Calculated properties

Crystal; Symmetry; Functional; Result
Rb2U2SnTe6; C2/m, #12; DFT-HSE06; calculated band gap 1.42 eV
Sr2PdGe2; C2/m, #12; DFT-r2SCAN; "unscreened plasma energy of free electrons 2.71 eV; least unscreened plasma energy over polarisations 1.16 eV; lowest plasmon 12.36 eV; sunlight absorbed by an opaque piece 53 %; daylight through a 10 nm film 36 %; width of hyperbolic range 0.42 eV"
Cs2PbCd2Te4; C2/m, #12; DFT-r2SCAN; r2SCAN gap without the coupling 1.51 eV
Zr6FeCo; Amm2, #38; DFT-r2SCAN; "plasma frequency 2.23 eV; rms Fermi velocity 2.18 ×10⁵ m/s; resistivity times mean free path 23.2 ×10⁻¹⁶ Ω m²; lowest plasma frequency 1.50 eV; highest plasma frequency 3.16 eV; resistivity times mean free path along best axis 12.3 ×10⁻¹⁶ Ω m²"
Sc5Ir6Al; Immm, #71; DFT-r2SCAN; calculated band gap 0.00 eV
Y3AlN; Cmcm, #63; DFT-r2SCAN; largest spin moment within a sphere 0.08 μB
Zr6CoPt2; Amm2, #38; DFT-r2SCAN; "width of hyperbolic range 0.00 eV; mean interband ε2 from 800 to 2500 nm 56"
Cs4RbPu3O12; I4/mmm; r²SCAN+U; "other spins edge below the valence band top 0.16 eV; other spins edge above the conduction band bottom 0.08 eV"
V4Cr5Al; P4/mmm; DFT-r2SCAN; "interband ε2 (0.5 eV) 56; interband ε2 (0.75 eV) 28; interband ε2 (1 eV) 13; interband ε2 (1.25 eV) 10; interband ε2 (1.5 eV) 15; interband ε2 (2 eV) 20"
TiTaMo; Cmcm, #63; DFT-r2SCAN; "elastic constant (C44) 68.7 GPa; elastic constant (C55) 66.5 GPa; elastic constant (C66) 37.9 GPa"
Zr2Ir5Al; Pbam, #55; DFT-r2SCAN; "interband ε2 (3 eV) 26; interband ε2 (5 eV) 13"
Pt9Cu2Zn; P4/mmm, #123; DFT-r2SCAN; "colour CIELAB (L*) 87; colour CIELAB (a*) 1; colour CIELAB (b*) 3; colour CIELAB (C*) 3"
ZrP2O7; P21/c, #14; r²SCAN+SOC; "valence spin splitting 0.00 meV; valence spin splitting coefficient α 0.00 eV Å; conduction spin splitting 0.00 meV; conduction spin splitting coefficient α 0.00 eV Å"
C12H11FeNO5S; P-1, #2; r²SCAN+SOC; "valence spin splitting 0.00 meV; valence spin splitting coefficient α 0.00 eV Å; conduction spin splitting 0.00 meV; conduction spin splitting coefficient α 0.00 eV Å"
ordered Mg2.5Zn0.5PdIn; P4/mbm, #127; DFT-r2SCAN; "interband ε2 (0.5 eV) 159; interband ε2 (0.75 eV) 99; interband ε2 (1 eV) 52; interband ε2 (1.25 eV) 32; interband ε2 (1.5 eV) 24; interband ε2 (2 eV) 13"
SrAg3Si; P4/nmm; DFT-r2SCAN; volume 21.7 Å³/atom
TiMnRuRh; F-43m, #216; DFT-r2SCAN; states at the Fermi level 0.86 per eV per atom
La2PdCu3As4; P-4m2, #115; DFT-r2SCAN; "plasma frequency 4.03 eV; rms Fermi velocity 6.46 ×10⁵ m/s; resistivity times mean free path 21.9 ×10⁻¹⁶ Ω m²; lowest plasma frequency 2.01 eV; highest plasma frequency 4.73 eV; resistivity times mean free path along best axis 16.7 ×10⁻¹⁶ Ω m²"
Ba4PdCu3; Pmm2, #25; DFT-r2SCAN; "mean Bader charge (Ba) 1.04 e; mean Bader charge (Pd) -1.32 e; mean Bader charge (Cu) -0.95 e"
La2CuInS5; Cmc21, #36; DFT-r2SCAN; "elastic constant (C11) 150 GPa; elastic constant (C12) 60.5 GPa; elastic constant (C13) 52.8 GPa; elastic constant (C22) 153 GPa; elastic constant (C23) 55.6 GPa; elastic constant (C33) 122 GPa"
Ca2Mn2O5; Ima2, #46; r²SCAN+U; formation energy -2.58 eV/atom
La2IrB10; Pbam, #55; DFT-r2SCAN; "electrons per atom (filled shells, La 5d) 1.7; band centre from the Fermi level (filled shells, La 5d) -4.31 eV; electrons per atom (filled shells, La 4f) 0.2; band centre from the Fermi level (filled shells, La 4f) -2.69 eV; electrons per atom (filled shells, Ir 5d) 7.6; band centre from the Fermi level (filled shells, Ir 5d) -3.83 eV"
Nb4InSnC2; P-6m2; DFT-r2SCAN; resistivity times mean free path along worst axis 44.0 ×10⁻¹⁶ Ω m²
Au2GaBi2; C2/m, #12; DFT-r2SCAN; states at the Fermi level 0.40 per eV per atom
Fe2MnSb; Fm-3m; DFT-r2SCAN; "absorption of a small sphere in water (400 to 700 nm) 15 μm²/μm³; absorption of a small sphere in water (700 to 1350 nm) 4.9 μm²/μm³"
Sr2PdRhO6; C2/m, #12; DFT-r2SCAN; "mean Bader charge (Sr) 1.62 e; mean Bader charge (Pd) 0.99 e; mean Bader charge (Rh) 1.89 e; mean Bader charge (O) -1.02 e"
MgHf2Ag; P4mm, #99; DFT-r2SCAN; "plasma frequency 3.89 eV; rms Fermi velocity 6.17 ×10⁵ m/s; resistivity times mean free path 21.1 ×10⁻¹⁶ Ω m²; lowest plasma frequency 3.67 eV; highest plasma frequency 3.99 eV; resistivity times mean free path along best axis 20.5 ×10⁻¹⁶ Ω m²"
YBi2O4Br; P4/mmm, #123; DFT-r2SCAN; "quadrupole coupling size (Br) 30.3 MHz; highest NQR line (Br) 15.2 MHz"
Cs2Ag2SrBr6; C2/m, #12; r²SCAN+rVV10; "field gradient Vzz (Sr) 3.14 ×10²¹ V/m²; field gradient's asymmetry (Sr) 0.74; quadrupole coupling size (Sr) 23.2 MHz; highest NQR line (Sr) 3.69 MHz"
Rb4CoH6; Im-3m, #229; DFT-r2SCAN; formation energy -0.19 eV/atom
TlAl(CO3)2; R-3; DFT-r2SCAN; "nearest neighbours (C–O) 1.28 Å; nearest neighbours (Al–O) 1.90 Å; nearest neighbours (Tl–O) 2.85 Å"
Pt5Cu3; R-3m, #166; DFT-r2SCAN; "unscreened plasma energy of free electrons 6.71 eV; plasmonic quality −ε1/ε2 at 633 nm 0.95; sunlight absorbed by an opaque piece 24 %; daylight through a 10 nm film 24 %; mean interband ε2 from 800 to 2500 nm 44"